Computed values

Task: estimate the r2SCAN+rVV10 result for polar orthorhombic (Pca21) HfO2 with Mg on 6.25% of the cation sites and compensating vacancies on 3.12% of the O sites (stress-free, one quasi-random Hf30Mg2O62 cell, single domain, axis 1 the long one and 3 along the polarization as counted from fluorite).
Answer: frozen-ion piezoelectric stress coefficient e33 0.53 C m⁻², internal-strain contribution to the piezoelectric constant e33 -1.38 C m⁻² and clamped-ion elastic constant C33 451 GPa

Task: estimate the transition-state theory on r2SCAN+rVV10 (no better than guessing on published processes) result for the initial uptake of HfCl4 after the inhibitor 3-hexyne (100 Pa; a full layer wherever it stays) on bare Cu(111) versus β-Si3N4(0001) with 6.0 OH and 6.0 NH per nm² (precursor at 10 Pa) (remark: this method missed its lab check on sticking probabilities; first steps on ideal surfaces, not a film's selectivity; the limits are for a further step that takes 1 s or no time; the slab has a lower form; this approach missed its lab check on selectivity; uptake on Cu(111) is rough; uptake on hydroxylated Si3N4 may be too low).
Answer: lower-bound log₁₀ uptake-rate ratio, Cu(111)/hydroxylated Si3N4, at 250 °C -10.5, lower-bound log₁₀ uptake-rate ratio, Cu(111)/hydroxylated Si3N4, at 350 °C -5.1, upper bound on log10 of the Cu(111):hydroxylated Si3N4 uptake-rate ratio at 250 °C 6.4 and upper bound on log10 of the Cu(111):hydroxylated Si3N4 uptake-rate ratio at 350 °C 5.9

Task: estimate the transition-state theory on ωB97M-V//r2SCAN+rVV10 result for the reaction C3H9Si* + H2O → C3H10OSi + H* at a full inhibitor layer of (dimethylamino)trimethylsilane (bound by SiMe3(NMe2) + H* → SiC3H9* + C2H7N; 3.4 per nm²) on amorphous TiO2 with 4.1 OH per 100 Å² of surface (1.46 nm² periodic slab, gas held at 10 Pa) (remark: r2SCAN+rVV10 missed its lab check on layers' densities and losses; one patch of a glass that a learned potential made; with estimated vibrations).
Answer: log10 of the site-normalized net reaction rate in s⁻¹ at 150 °C, with competing channels neglected -10.1, log10 of the site-normalized net reaction rate in s⁻¹ at 250 °C, with competing channels neglected -8.0, log10 of the site-normalized net reaction rate in s⁻¹ at 350 °C, with competing channels neglected -6.6 and log10 of the site-normalized net reaction rate in s⁻¹ at 450 °C, with competing channels neglected -5.6

Task: estimate the DD-RSH-CAM result for Al in an interstitial position (Al_{i}) in tetragonal GeSi3 in P-4m2, No. 115 (ordered alloy) (remark: a further charge may be stable; a lower state may be missing; this method missed its lab check).
Answer: maximum stable charge state, q_max 1 e and lowest charge state that is stable 0.00 e

Task: estimate the DFT-LDA result for wurtzite AlN with germanium substituted on 18.8% of cation sites and a compensating cation-vacancy concentration of 6.25% of cation sites (cell and ions relaxed to zero stress, one Al36Ge9N48 SQS cell, single ferroelectric domain) (remark: not checked against measurements).
Answer: elastic constant C11 344 GPa, elastic constant C12 123 GPa, elastic constant C13 98 GPa, elastic constant C33 324 GPa and elastic constant C44 101 GPa

Q: What does r2SCAN+rVV10 give for tetragonal (P42/nmc) ZrO2 with Ce on 6.25% of the cation sites (clamped to the polar phase's (111) plane at -1% biaxial strain, in its own lowest orientation, one quasi-random Zr30Ce2O64 cell)?
A: The effective CN of Ce is 7.6, the mean bond length around Ce is 2.290 Å, the effective CN of Zr is 6.7, the mean bond length around Zr is 2.156 Å, the effective CN of O is 3.4 and the mean bond length around O is 2.163 Å.

Task: estimate the transition-state theory on RPBE//r2SCAN+rVV10 result for the etch step CF3I(g) → CF3 (on 1 O) + I (on 2 Zn) (CF3I breaking its C-I bond) on bare surface of noncrystalline InGaZnO4 (1.16 nm² surface cell) (remark: not checked against measurements; one patch of a glass that a learned potential made).
Answer: log10 of the forward rate per vacant site (s⁻¹) from the gas at a reactant partial pressure of 1 Torr and 250 °C -11.9, log10 of the forward rate per vacant site (s⁻¹) from the gas at a reactant partial pressure of 1 Torr and 600 °C -6.4, log10 of the rate constant in s⁻¹ for passage from the adsorbed state through the TS at 25 °C -12.9 and log10 of the rate constant in s⁻¹ for passage from the adsorbed state through the TS at 250 °C -1.9

Q: What does rev-vdW-DF2 on r2SCAN+rVV10 geometries give for one Ti atom on suspended single-layer 1H-MoTe2 with two vertically aligned Te vacancies, one per face (remark: the same calculation in r2SCAN+rVV10 missed its lab check)?
A: The −ΔE_ads at the most stable site, relative to the free atom is 5.17 eV, the ETS (through-sheet penetration, free atom = 0) is -4.14 eV, the most favourable site energy, adatom on the perfect sheet taken as zero is -3.21 eV and the transition-state energy of through-layer migration, adatom on the pristine layer as reference is -2.18 eV.

Task: estimate the r2SCAN+rVV10 result for the etch step F(g) → F (on the site's own Si), with the surface's Ge-Si (the named bond) parted (the first reaction of F• near the Si-Ge dimer bond of (*Ge)2(*GeF)SiF) on Si0.5Ge0.5(100)-(2×1), with one F on each dimer atom (starting geometry around one Si atom: Si-F bond of 1.59 Å, Si-Ge bonds of 2.38, 2.39 and 2.46 Å, in a cell of 1.22 nm²) (remark: this method missed its lab check on barriers; a barrierless path may exist; a lower path may exist; another bond may react more easily; its electronic state is in doubt; one random arrangement of the alloy; semilocal DFT tends to lower or remove radicals' barriers; the etchant has already bound at the start; the saddle covers only part of the step; the saddle may be that of another motion).
Answer: transition-state energy relative to the final state, ETS − EFS 1.88 eV

Task: estimate the r2SCAN with a full core hole result for an O atom (neighbours Ga at 1.89 Å (which has 4 O), Ga at 1.89 Å (4 O), Ga at 1.98 Å (5 O)) in amorphous phase of In-Ga-Zn-O with 1:2:1 cation stoichiometry (melt-quench model no. 3, without defects, 1 eV smearing, energy calibration from the experimental ZnO peak position) (remark: such values missed their lab check; a learned potential made the glass).
Answer: E_onset (O K-edge, σ = 0.25 Mb) 532.83 eV, intensity-weighted mean energy of the O K-edge absorption (528–548 eV) 539.09 eV, oxygen K-edge absorption peak energy (1st of 3 peaks) 534.8 eV, O K-edge XAS peak position (peak 2 of 3) 540.3 eV and oxygen K-edge NEXAFS peak position (3rd peak out of 3) 544.5 eV

Task: estimate the PBE0-D3(BJ)//ωB97X-D3(BJ) result for the gas-phase dissociative ionization e⁻ + CMe → C⁺ + CH3 + 2 e⁻ (remark: not checked against measurements).
Answer: thermochemical onset at 0 K 15.35 eV

Q: What does HSE06 + one-dimensional multiphonon theory give for Cu incorporated on the Hf sublattice (CuHf) in m-HfO2 (total magnetization (μB): 1 for q = 0, 2 for q = -1, metastable minimum for q = 0) (remark: the same atoms are lower as another defect; may be a broken-symmetry spin state; the spin is unsure; the host also self-traps holes; from an extrapolated curve; other routes probably dominate; such values missed their lab check badly, and real capture can be far faster)?
A: The hole trapping cross-section at 300 K, direct multiphonon mechanism, trap charge -1 before capture is 9.8e-16 cm², the hole trapping cross-section at 150 K, direct multiphonon mechanism, trap charge -1 before capture is 1.8e-15 cm², the hole trapping cross-section at 450 K, direct multiphonon mechanism, trap charge -1 before capture is 6.7e-16 cm², the nonradiative hole capture coefficient at 300 K, direct multiphonon emission, for a centre initially in charge state -1 is 6.5e-09 cm³/s and the Ea of the hole-capture cross-section σp(T) around 300 K (initial charge state q = -1) is -0.02 eV.

Q: What does r2SCAN+rVV10//rev-vdW-DF2 give for adsorbed Al(acac)(CH3) on ruthenium (0001) (acac: acetylacetonate) (remark: the same calculation in rev-vdW-DF2 missed its lab check)?
A: The E_form using solid Al and CH4, H2O and H2 gases as references is 1.89 eV.

Task: estimate the PBE0-D3(BJ)//ωB97X-D3(BJ) result for the reaction HfCl3(NSi2H6)(g) + e⁻ → HfCl3(g) + NSi2H6⁻(g) (remark: not checked against measurements).
Answer: thermochemical onset at 0 K 2.05 eV

Task: estimate the PBEsol ΔSCF on r2SCAN+rVV10 geometries result for a C atom (in a molecule with no bond to the surface; bonded to 3 H and O; one of 3 alike) of intact adsorbed Si(nPr)(OMe)3 on a-SiO2 functionalized with OH at 4.1 groups/nm² (adsorption density 0.69 nm⁻²) (remark: its lab check passed, but had no case like this; one small patch, and a learned potential made the glass; the surface is metastable, as it has a lower form).
Answer: C 1s binding energy (referenced to the vacuum level of the adsorbate-free surface, calibrated to one measured line) 292.03 eV

Task: estimate the r2SCAN ΔSCF result for the F–S complex (FO–SO) in wurtzite ZnO (charge +1, atom: F with 4 Zn at 2.16 to 2.17 Å, part of the defect) (remark: such values missed their lab check, which had only other elements).
Answer: ΔEB(F 1s) relative to F_O (q = +1) -0.02 eV, initial-state F 1s binding-energy shift with respect to the F_O defect with charge +1 -0.01 eV and final-state component of the F 1s CLS (vs. F_O with q = +1) -0.01 eV

Q: What does harmonic transition-state theory on rev-vdW-DF2 give for CH3CH2CH3* → CH3CH2CH2* + H* on Ir(211) (remark: this method missed its lab check on barriers)?
A: The log10(kf/s⁻¹) at 200 °C is 10.1, the log10(kf/s⁻¹) at 300 °C is 10.5, the log10(kf/s⁻¹) at 400 °C is 10.7, the common logarithm of the rate constant of the back reaction in s⁻¹ per site, at 300 °C and unit coverages is 3.8 and the log10 of the probability of reaction per surface impingement from the gas at 300 °C is -0.5.

Q: What does PBEsol ΔSCF on r2SCAN+rVV10 geometries give for a C atom (bonded to 2 H, O and C) of intact adsorbed EtOH on clean Cu(100) (adsorption density 0.99 nm⁻²)?
A: The C 1s binding energy (referenced to the Fermi level, calibrated to one measured line) is 286.48 eV.

Task: estimate the r2SCAN meta-GGA result for an O atom (bonded to 1 In and 3 Zn; 3.71 Å from the defect) at interstitial H (charge -1; as a hydroxyl; nearest metals Zn at 2.3 Å, Zn at 2.3 Å, Zn at 2.5 Å, In at 2.7 Å and In at 3.1 Å) in amorphous phase of In-Ga-Zn-O with 4:2:3 cation stoichiometry (remark: not checked against measurements; a learned potential made the glass; it may ionize in a larger cell; metals trap two of the electrons, and in HSE06 such forms are almost never as stable as charge +1; without the cell's charged background, about 0.2 eV higher per unit of positive charge; with the core hole its sign may differ).
Answer: O 1s binding energy shift in the initial-state approximation, relative to the O mean in the pristine film 0.15 eV and defect-induced initial-state shift in the O 1s binding energy of the same atom -0.17 eV

Q: What does r2SCAN meta-GGA give for Cr incorporated on the Al sublattice (CrAl) in theta-CuAl2 (remark: not checked against measurements)?
A: The V_rel is -0.9 Å3, the m_loc (solute) is 3.5 μB, the ΔM_tot (defective minus pristine cell) is 3.6 μB, the slope of the defect formation energy versus biaxial strain in the (001) plane (tensile positive) is -22 meV/% and the strain coefficient of the formation energy for uniaxial stress along [100], tension positive is -7 meV/%.

Q: What does HSE06 hybrid DFT give for V_O near the a-Al2O3/a-SiO2 interface (1.2 Å into the amorphous Al2O3 from interface 1, total charge 0, reaction: the O vacancy + H2 → 2 H on its cations) (remark: one path at one site in one model; not checked against measurements)?
A: The energy barrier from the initial state to the transition state is 0.33 eV, the back-reaction barrier, Eb,rev is 2.68 eV and the energy difference between final and initial states, E_f − Ei is -2.36 eV.

Task: estimate the PBE0-D3(BJ)//ωB97X-D3(BJ) result for gaseous Ta(NMe2) (name: (dimethylamido)tantalum) (remark: the singlet is spin-contaminated, so the true gap is probably about twice this).
Answer: relative electronic energy of the singlet (triplet = 0) 0.33 eV

Q: What does PBEsol on HSE06 geometries give for Ge on Si's site next to a vacancy of C in 4H-SiC in P63mc (4H polytype, charge -1, spin 1/2, on the hexagonal site of C and the hexagonal site of Si, about C1 symmetry, nucleus: Si with 3 C at 1.89 to 2.00 Å and 1 Si at 2.56 Å, 3.07 Å from the atom with the most spin)?
A: The Voronoi spin population of the atom is 0.074 electrons.

Q: What does transition-state theory on rev-vdW-DF2//r2SCAN+rVV10 give for the reaction N-H* + Zr(NMe2)4 → N-Zr(NMe2)3* + HNMe2 (Zr(NMe2)4 = tetrakis(dimethylamido)zirconium) on amorphous Si3N4 film surface with NH2 and NH site densities of 4.3 and 4.3 nm⁻², respectively (1.16 nm² periodic slab, gas held at 10 Pa) (remark: this method missed its lab check on sticking probabilities; crowded by its periodic images; includes a surface proton's move; its edge-sharing tetrahedra may be unusually reactive; one patch of a glass that a learned potential made; the slab has a lower form)?
A: The log10 of the site-normalized net reaction rate in s⁻¹ at 150 °C, with competing channels neglected is 1.3, the log10 of the site-normalized net reaction rate in s⁻¹ at 250 °C, with competing channels neglected is -0.2, the log10 of the site-normalized net reaction rate in s⁻¹ at 350 °C, with competing channels neglected is -1.2 and the log10 of the site-normalized net reaction rate in s⁻¹ at 450 °C, with competing channels neglected is -1.9.

Task: estimate the r2SCAN+rVV10 with HSE06 band edges result for Ti in an interstitial position (Ti_{i}) in gamma-InSe (growth conditions chosen to minimise the dopant's formation energy, Ti chemical potential -1.48 eV referenced to the element) (remark: a lower state may be missing; an unsure finite-size correction; not checked against measurements).
Answer: formation energy at the VBM for charge state +3 0.77 eV

Task: estimate the r2SCAN meta-GGA result for N substituting for O, with H added, near the a-HfO2/a-InGaZn4O7 interface (a-InGaZn4O7 side of interface 1, d = 0.5 Å) (remark: one site in one model; the glass itself may hold the carrier; the passivant doesn't stay bonded at the defect; a nearby site is lower; a lower state of another sort isn't counted; includes a wider rearrangement of the stack; its depth differs with its charge; the same calculation in HSE06 missed its lab check).
Answer: (+4/+3) charge transition level above the a-InGaZn4O7 VBM 0.63 eV

Task: estimate the HSE06 hybrid DFT result for substitutional defect Ru_W in an unsupported 2H-WSe2 sheet one monolayer thick.
Answer: thermodynamically stable charge state with the Fermi level at mid-gap 0.00 e, highest thermodynamically stable charge state 1 e and stable charge state, min. -1 e

Task: estimate the r2SCAN+rVV10 result for zinc blende Al0.83Sc0.17N with Gd on 4.17% of the cation sites (stress-free, one quasi-random Al38Sc8Gd2N48 cell).
Answer: average AIM (Bader) charge of Al 2.48 e, average AIM (Bader) charge of Sc 1.86 e, average AIM (Bader) charge of Gd 1.83 e and average AIM (Bader) charge of N -2.35 e

Task: estimate the PBE0-D3(BJ) result for gaseous Zr(SiMe3)4.
Answer: μ 0.15 D, HOMO energy level -5.91 eV, theoretical HOMO/LUMO gap, ΔEH-L 3.75 eV, zero-point vibrational energy 1160.3 kJ mol⁻¹, absolute entropy at 298 K (standard state) 904 J/(mol K) and strongest IR band position (harmonic) 847 1/cm

Q: What does HSE06 on r2SCAN geometries give for an In atom (bonded to 5 O; to 6 O without the defect; 2.74 Å from the defect) at an O vacancy (charge +2; the missing O was bonded to 4 In; nearest metals In at 2.1 Å, In at 2.2 Å, In at 2.3 Å, In at 2.7 Å and In at 3.5 Å) in amorphous In2O3 (remark: such values missed their lab check, which had only other elements; a learned potential made the glass; the structure isn't a minimum in HSE06; includes a lasting rearrangement of the glass)?
A: The ¹¹⁵In NMR quadrupolar coupling parameter C_Q is 252 MHz.

Task: estimate the ωB97M-V//ωB97X-D3(BJ) result for the reaction SiCl3(OSiH3)(g) + e⁻ → SiCl3⁻(g) + SiH3O(g) (remark: not checked against measurements).
Answer: thermochemical onset at 0 K 2.77 eV

Q: What does ωB97X-D3(BJ) give for gaseous Mo(NH2)3⁺ (triplet, cation of: triamidomolybdenum)?
A: The charge on the Mo atom from Hirshfeld population analysis (HPA) is 0.92 e, the lowest Hirshfeld charge on a single amido ligand is 0.00 e, the most positive Hirshfeld fragment charge of an amido ligand is 0.04 e, the Hirshfeld atomic spin population of molybdenum is 1.87, the minimum Hirshfeld spin population on a single amido ligand is 0.04 and the highest net Hirshfeld spin carried by any one amido (NH2) ligand is 0.06.